With r²SCAN, we obtain for Be3CdZn2S6 (P3m1) an energy of formation of -1.00 eV/atom.
Calculations on ScAlTa2O8 (Imm2) with MACE-MPA-0 (machine-learned potential) yield an energy of formation of -3.19 eV/atom.
Calculations on Pb6SeSTe4 (C2/m) with GGA-PBEsol yield an energy of formation of -0.42 eV/atom.
With LDA, we obtain for AgTaWMo (Pmmm) (remark: doubtful: it includes the strain energy of another functional's geometry) an energy of formation of 0.35 eV/atom.